LaYCo4B4 (space group P4/mmm) was studied in r2SCAN, where its bulk modulus B0 equals 147 GPa.